First-principles data

orthorhombic LiFeSiO4 [Pnma]
functional: PBE+U
formation energy: -2.55 eV per atom

GeWO5 [I4mm]
functional: LDA
formation energy: -1.93 eV per atom

tetragonal GeBi2Te4 [I-4m2]
functional: SevenNet-0 (machine-learned potential)
formation energy: -0.12 eV per atom
observed: GeBi2Te4 (R-3m): formation enthalpy = -114 kJ/mol

trigonal InAl2Bi3 [P3m1]
functional: PBE
formation energy: 0.04 eV per atom

InGa2Al2N5 [R3m]
functional: MACE-MPA-0+D3(BJ) (machine-learned potential)
formation energy: -0.82 eV per atom

half-Heusler TaFeSb [F-43m]
functional: MACE-MPA-0+D3(BJ) (machine-learned potential)
formation energy: -0.24 eV per atom

tetragonal LaMn2F11 [I4/mcm]
functional: PBE+U
formation energy: -3.04 eV per atom

tetragonal ZrO2
functional: LDA
formation energy: -3.88 eV per atom
observed: ZrO2 (monoclinic, P21/c): formation enthalpy = -1100.6 kJ/mol, or -3.8023 eV/atom (298 K)